DFT results

LaZn2Sn2 [I4/mmm] | r²SCAN | volume: 24 Å³ per atom
ordered LiAgAuIn0.5Al0.5 [P-4m2, no. 115] | r²SCAN | volume: 16 Å³ per atom
Ba3Zn10In [Immm, no. 71] | r²SCAN | volume: 22 Å³ per atom
Y2MnNiGe4 [Amm2, no. 38] | r²SCAN | volume: 19 Å³ per atom
TiV4Mn5 [P4/mmm, no. 123] | r²SCAN | volume: 13 Å³ per atom
La2CoPt3Ge4 [P-4m2, no. 115] | r²SCAN | volume: 19 Å³ per atom
La6Si2SbTe3 [C2/m] | r2SCAN+rVV10 | volume: 33 Å³ per atom
LaMgCu2Zn2 [P-3m1, no. 164] | r²SCAN | volume: 19 Å³ per atom
Ca3CuIn3Ge2 [P-62m, no. 189] | r²SCAN | volume: 23 Å³ per atom
Rb2PuTa2O7 [I4/mmm, no. 139] | r2SCAN+U | volume: 15 Å³ per atom
Mg2VI6 [P-31m] | r2SCAN+U+rVV10 | volume: 34 Å³ per atom
Sr2CoPtO6 [P21/c] | r2SCAN+U | volume: 12 Å³ per atom